Compound & Symmetry & Case & Functional & Remark & Result & measured \\
\hline
AgBaGe$_{2}$Mg & I$\bar{4}$m2 & In$_{Ge}$ center, 1 out of 18 & optB88-vdW & - & electronic density of states near the Fermi level (within about 0.4 eV) 0.278 states/eV per atom & - \\
BiCa$_{4}$ITe$_{2}$ & I4/mmm & neutral H$_{i}$ center, calculated in a cell of 32 atoms & HSE06 & doubtful & calculated largest energy gap near the Fermi level 1.150 eV & - \\
PoY(0 0 1) & Fm$\bar{3}$m & thickness t = 12.5 Å & PET-MAD-S 1.6 (machine-learned potential) & - & surface energy γ -0.03 J m-2 & - \\
alpha-Sn & Fd-3m & Re substituting for Sn, 1 in 32 & AM05 & doubtful & electronic density of states near the Fermi level (within about 0.4 eV) 0.261 states/eV per atom & - \\
AsHf$_{6}$Sb$_{2}$ & - & (10$\bar{1}$0) surface slab, ≈13-Å-thick layer with the outermost Hf substituted by Ti, indices in the ordered crystal's lattice basis & HISS & - & electronic density of states near the Fermi level (within about 0.2 eV) 0.265 states/eV per atom; spin polarization ratio near the Fermi energy -5.18 %; highest spin moment of any atom 1.491 μB & - \\
CGaTi$_{2}$ MAX phase(11$\bar{2}$0) & P6$_{3}$/mmc & thickness t = 4.6 Å & PET-MAD-S 1.6 (machine-learned potential) & - & surface energy γ 2.54 J m-2 & - \\
As$_{3}$BrCa$_{2}$O$_{12}$Pb$_{3}$ & P6$_{3}$/m & - & r²SCAN & - & reciprocal of the direction-averaged inverse hole effective mass 1.299 m₀; highest zone-center phonon frequency of the computed cell 884.0 cm^-1 & - \\
CLa$_{3}$Pb & Pm$\bar{3}$m & - & optB86b-vdW & - & electronic density of states near the Fermi level (within about 0.4 eV) 0.592 states/eV per atom & - \\
Pb4S3Se & Pmmn & (001) surface, 16.8 Å film & r²SCAN & - & conduction band minimum below the vacuum level 3.60 eV & - \\
AlCdCl$_{4}$ & P$\bar{1}$ & two-dimensional crystal, 2 layers thick & HSE06+D3 & - & calculated direct band gap 4.155 eV & - \\
Ag$_{2}$SnZn$_{2}$ & P4/mbm & - & HSE06 & - & electronic density of states near the Fermi level (within about 0.2 eV) 0.304 states/eV per atom & - \\
CuGaPt$_{2}$ & P4/mmm & - & WC & - & atomic volume 14.0 Å3/atom & - \\
barium silicide & - & (010) surface slab, approximately 8 Å thick, with Sr on the outermost Ba sites & PBEsol & - & average nearest-neighbor distance 2.627 Å; thickness d from the bottommost to the topmost atom 6.582 Å; separation between a replacement atom and the closest atom in the rest of the thin film 3.075 Å & - \\
Ag$_{8}$ScZn$_{2}$(1 1 0) & C2/m & thickness t = 11.9 Å & HSE06 & - & calculated electronic band gap 0.00 eV & - \\
Co$_{5}$Ga$_{2}$Mn & I4/mmm & - & PBEsol & - & elastic modulus C$_{13}$ 174.6 GPa; elastic modulus C$_{33}$ 267.0 GPa; elastic modulus C$_{44}$ 137.2 GPa; highest spin moment of any atom 2.807 μB; ν (Hill average) 0.317; longitudinal wave velocity of the polycrystalline aggregate 5.937 km/s & - \\
MnPtGe & P-6m2 & (11-20) surface, 4.2 Å film & PBEsol & - & workfunction 4.70 eV & - \\
Bi$_{4}$GeSTe$_{6}$ & P$\bar{3}$m1 & Se$_{Te}$ center (site 3 of 3), 1 out of 18 & optPBE-vdW & doubtful: it includes the strain energy of another functional's geometry & ΔE$_{sub}$ -0.24 eV & - \\
cobalt phosphosulphide & Pmn2$_{1}$ & - & r²SCAN & - & lattice parameter a 3.373 Å; b lattice parameter 4.439 Å; unit-cell parameter c 5.390 Å; crystal density 5.019 g/cc; average nearest-neighbor distance 2.190 Å; shortest interatomic contact 2.176 Å & CoPS (pyrite-type derivative, tetragonal): density = 5.08 g/cm³ (298 K, X-ray density) \\
Co$_{2}$Sc$_{2}$Zn & - & (100) surface slab, roughly 10 angstroms thick, using the ordered phase's crystallographic axes & HSE06 & - & electronic density of states near the Fermi level (within about 0.2 eV) 0.488 states/eV per atom & - \\
BaGe$_{2}$Ru$_{2}$ & Fddd & - & r²SCAN & - & lattice parameter a 6.482 Å; b lattice parameter 10.57 Å; unit-cell parameter c 12.60 Å & - \\
As$_{3}$MnRh$_{6}$Si & P$\bar{6}$m2 & - & HSE06 & - & electronic density of states near the Fermi level (within about 0.4 eV) 0.318 states/eV per atom; spin polarization ratio near the Fermi energy -6.67 %; highest spin moment of any atom 4.631 μB & - \\
K2AgCuTe2 & P-6m2 & Ra substituting for K, 1 in 8 & PET-MAD-S 1.6 (machine-learned potential) & - & ΔE$_{sub}$ -0.61 eV & - \\
S$_{4}$Sc$_{5}$Si(1 1 0) & I4/m & thickness t = 17.5 Å & HSE06 & - & electronic density of states near the Fermi level (within about 0.2 eV) 0.359 states/eV per atom & - \\
Ge$_{2}$RhYZn & I$\bar{4}$m2 & neutral V$_{Zn}$ center, calculated in a cell of 25 atoms & r²SCAN & - & mean outward displacement of first-shell atoms from the defect site -0.377 Å; largest atomic shift in the host crystal 0.377 Å & - \\
FrGaP(1 0 0) & Immm & thickness t = 7.7 Å & r²SCAN & - & surface energy γ 0.67 J m-2 & - \\
Ge$_{3}$HfPd$_{3}$Sc$_{2}$(1 1 0) & Amm2 & thickness t = 5.5 Å & PBEsol & - & surface energy γ 1.97 J m-2 & - \\
MgNiZn$_{11}$ & P$\bar{1}$ & - & BEEF-vdW & doubtful: the k-mesh, or the interpolation on it, may be too coarse & electronic density of states near the Fermi level (within about 0.4 eV) 0.315 states/eV per atom & - \\
NbZn2Al & P4/mmm & neutral N interstitial, 32-atom cell, from the pure elements & vdW-DF-cx & doubtful: it includes the strain energy of another functional's geometry & E$_{form}$ 0.27 eV & - \\
Y2SiS & I41/amd & (101) surface, 10.1 Å film & HSE06 & doubtful: it includes the strain energy of another functional's geometry & surface energy γ 1.29 J m-2 & - \\
HfSiO4 & I41/amd & Pb substituting for Hf, 1 in 6 & PBEsol & - & ΔE$_{sub}$ 8.80 eV & - \\
AsGa$_{7}$InN$_{7}$ & Pm & neutral V$_{N}$ center (site 3 of 7), calculated in a cell of 32 atoms & r²SCAN & - & mean outward displacement of first-shell atoms from the defect site -0.120 Å; largest atomic shift in the host crystal 0.641 Å & - \\
LaBi2O4I & P4/mmm & neutral I-on-Bi antisite, 32-atom cell, from the pure elements & SevenNet-0 (machine-learned potential) & - & E$_{form}$ 2.84 eV & - \\